Computed values

## 3R-NbS2, two-dimensional crystal, 2L
RPBE results
density of states within about 0.2 eV of the Fermi energy: 0.860 states/eV per atom

## TiNbSi4 (space group F222), (110) surface, 6.2 Å film
DFT (PBE) results
density of states within about 0.2 eV of the Fermi energy: 0.594 states/eV per atom

## NiGe, (001)-oriented film, ~9 Å thick, outermost Ge replaced by Si
WC results
remark: doubtful
density of states within about 0.2 eV of the Fermi energy: 0.559 states/eV per atom

## Pt2Pd3 (space group #71)
LDA (VWN) results
density of states within about 0.2 eV of the Fermi energy: 2.000 states/eV per atom

## Ni2ZnGa (space group #123), (110) surface, 8.1 Å thick
DFT (PBE) results
density of states within about 0.2 eV of the Fermi energy: 0.537 states/eV per atom

## WVO4 (space group #65), (100) surface, 13.3 Å thick
DFT (PBE) results
density of states within about 0.2 eV of the Fermi energy: 0.388 states/eV per atom
spin polarization near the Fermi level: 50.52 %
highest spin magnetic moment among all atomic sites: 1.265 μ_B

## SbVS4 (space group #10), two-dimensional crystal, 2L
SCAN results
remark: doubtful
density of states within about 0.2 eV of the Fermi energy: 0.301 states/eV per atom

## Ni (space group Fm-3m), (001) surface, 8.7 Å film
DFT (PBE) results
density of states within about 0.2 eV of the Fermi energy: 1.627 states/eV per atom
spin polarization near the Fermi level: -79.05 %
highest spin magnetic moment among all atomic sites: 0.758 μ_B

## TiGeSi (space group #22), (110) surface, 4.3 Å thick
DFT (PBEsol) results
remark: doubtful
density of states within about 0.2 eV of the Fermi energy: 0.472 states/eV per atom

## AuCuSn2 (space group #187), (11-20) surface, 6.5 Å thick
DFT (PBEsol) results
density of states within about 0.2 eV of the Fermi energy: 0.443 states/eV per atom

## Sc2Ta2GaAs (space group F222), (110) surface, 11.4 Å film
DFT (PBE) results
density of states within about 0.2 eV of the Fermi energy: 0.608 states/eV per atom

## V2CN (space group P4/mmm)
DFT (PBEsol) results
density of states within about 0.2 eV of the Fermi energy: 0.663 states/eV per atom
avg. Fermi velocity v_F: 4.497 10⁵ m/s

## NiH (space group Fm-3m)
WC results
density of states within about 0.2 eV of the Fermi energy: 0.418 states/eV per atom
avg. Fermi velocity v_F: 4.122 10⁵ m/s

## IrRh5, (100)-oriented film, roughly 13 Å in thickness, a {111} face of the cubic parent, outermost rhodium substituted with platinum
DFT-LDA results
remark: doubtful
density of states within about 0.2 eV of the Fermi energy: 1.427 states/eV per atom

## Co2PtPd (space group #47)
DFT (PBE) results
density of states within about 0.2 eV of the Fermi energy: 1.197 states/eV per atom
avg. Fermi velocity v_F: 2.902 10⁵ m/s
spin polarization near the Fermi level: -70.67 %
G_H: 94.68 GPa
Young's modulus (Voigt–Reuss–Hill average): 244.6 GPa
highest spin magnetic moment among all atomic sites: 1.907 μ_B

## MoSiC2 (space group #186)
optB88-vdW results
density of states within about 0.2 eV of the Fermi energy: 0.431 states/eV per atom